Q: What does PBE+D3 give for a neutral Cl vacancy in BiSeCl [Pnma, #62] (simulation box of 24 atoms) (remark: doubtful)?
A: The total spin magnetic moment of the cell is 0.332 μB and the maximum spin magnetic moment on a single atom is 0.081 μB.

Q: What does PBEsol give for ZrTiC2 [Pmmn, #59]?
A: The formation energy is -0.86 eV per atom.

Task: estimate the optB88-vdW result for SnPtSSe3 [P3m1, #156].
Answer: mean density of states in a window of roughly ±0.4 eV centred on EF 0.175 states/eV per atom

Task: estimate the PBE+D3(BJ) result for a neutral Si vacancy in chalcopyrite MgSiN2 [I-42d] (32-atom cell).
Answer: total spin magnetic moment of the cell 4 μB and maximum spin magnetic moment on a single atom 0.687 μB

Task: estimate the PBEsol result for the (11-20) surface of MnBi [P63/mmc] (6.3 Å film).
Answer: electron work function 4.17 eV

Q: What does PBEsol give for the (001) surface of alpha-cristobalite SiO2 [P41212] (7.1 Å film)?
A: The γ_surf is 2.30 J/m2.
As measured, SiO2 (phase not stated) has a mean surface energy of 0.307 J/m² (silica).

Q: What does r2SCAN give for CoCu2 [I4/mmm, #139]?
A: The mean density of states in a window of roughly ±0.2 eV centred on EF is 0.663 states/eV per atom, the average band velocity magnitude at EF is 4.089 10⁵ m/s, the spin polarisation of the electronic states near the Fermi level is -59.44 % and the maximum spin magnetic moment on a single atom is 1.847 μB.

Task: estimate the PBE0@PBE result for Cd3AlGaSnO8 [Cm, #8].
Answer: calculated Eg 2.77 eV